{"formula": "cubic perovskite lanthanum aluminium oxide", "xc": "PBEsol", "remark": "doubtful", "hole mass (harmonic mean over directions) [m_e]": 0.885}
{"formula": "Fe3Co2Pt", "sg": "No. 164", "case": "+3.38% [11-20]/[0001] shear strain", "xc": "PBE", "magnetic moment [μB/atom]": 2.08}
{"formula": "ScSbSeTe2", "case": "sheet", "xc": "vdW-DF-cx", "calculated smallest direct gap [eV]": 1.219}
{"formula": "SiCO4", "sg": "No. 4", "case": "+1.2% equibiaxial strain in (001)", "xc": "PBEsol", "longest distance from O to its first shell of neighbours [Å]": 1.631, "strain normal to the (001) plane [%]": -0.556}
{"formula": "SnMoS4", "sg": "No. 8", "case": "-1.5% equibiaxial strain in (100)", "xc": "revPBE", "density of states within about 0.2 eV of the Fermi level [states/eV per atom]": 0.357}
{"formula": "tantalum disulphide", "case": "two-dimensional (2D) nanosheet, isotropic in-plane strain of +1%", "xc": "PBE", "mean distance to the nearest neighbour [Å]": 2.488, "height between the outermost atoms [Å]": 3.039, "shortest distance from Ta to its first shell of neighbours [Å]": 2.488, "longest distance from Ta to its first shell of neighbours [Å]": 2.488}
{"formula": "Mn6SiSnC2", "sg": "No. 123", "xc": "LDA (VWN)", "density of states within about 0.2 eV of the Fermi level [states/eV per atom]": 0.732, "spin polarisation near the Fermi level [%]": -34.51, "largest spin moment on one atom [μB]": 0.902}
{"formula": "Co3Bi2S2", "sg": "No. 12", "xc": "PBEsol", "remark": "doubtful: it includes the strain energy of another functional's geometry", "formation energy [eV/atom]": -0.29}
{"formula": "InAl3O6", "sg": "No. 12", "xc": "HSE06", "calculated band gap [eV]": 4.97}
{"formula": "zinc diselenide", "sg": "No. 164", "xc": "LDA", "volume [Å³/atom]": 19.7}
{"formula": "TiTaCo3Al3", "sg": "No. 166", "xc": "MACE-MPA-0 (machine-learned potential)", "formation energy [eV/atom]": -0.22}
{"formula": "BiSbSe4", "sg": "No. 65", "xc": "r2SCAN+rVV10", "remark": "doubtful: it includes the strain energy of another functional's geometry", "formation energy [eV/atom]": 0.00}
{"formula": "Fe2Mn", "sg": "No. 139", "case": "under uniaxial strain of -4.5% in the [110] direction", "xc": "LAK", "magnetic moment [μB/atom]": 3.14}
{"formula": "Ca2SrSnF8", "sg": "No. 99", "xc": "PET-MAD-S 1.6+D3(BJ) (machine-learned potential)", "volume [Å³/atom]": 14.8}
{"formula": "LaYGeI2", "sg": "No. 160", "case": "+1% equibiaxial strain in (0001)", "xc": "PBE+D3(BJ)", "lattice constant a [Å]": 4.351, "lattice constant c [Å]": 31.50, "density [g/cm³]": 5.345, "mean distance to the nearest neighbour [Å]": 3.067, "shortest distance from La to its first shell of neighbours [Å]": 3.019, "longest distance from La to its first shell of neighbours [Å]": 3.278}
{"formula": "SnGe2Se2Te", "sg": "P3m1", "case": "+0.75% uniaxial strain along [11-20]", "xc": "PBE", "calculated band gap [eV]": 0.37}
{"formula": "Sr2HfPbO6", "sg": "Fm-3m", "xc": "LDA", "remark": "doubtful: it includes the strain energy of another functional's geometry", "formation energy [eV/atom]": -2.91}
{"formula": "Cu3In2GaO6", "sg": "No. 12", "xc": "MACE-MPA-0 (machine-learned potential)", "formation energy [eV/atom]": -1.32}
{"formula": "FeOCl-type zirconium chloronitride", "xc": "r²SCAN", "remark": "doubtful", "electron effective mass [m_e]": 0.55}
{"formula": "NbFeB", "sg": "No. 189", "xc": "revPBE", "remark": "doubtful", "largest spin moment on one atom [μB]": 0.182}
{"formula": "icosahedral boron arsenide (B6As)", "xc": "PBE", "electron effective mass [m_e]": 0.25}
{"formula": "Al3PAs2", "sg": "No. 44", "case": "in the Ga3PAs2 lattice", "xc": "revPBE", "hole mass (harmonic mean over directions) [m_e]": 0.288}
{"formula": "zinc-blende CdS", "sg": "F-43m", "xc": "GW (G0W0@PBEsol)", "calculated smallest direct gap [eV]": 1.874, "measured": "band gap 2.42 eV (sphalerite, 298 K)"}
{"formula": "Ga2AlSb3", "sg": "No. 119", "xc": "GW (G0W0@PBEsol)", "calculated band gap [eV]": 0.99}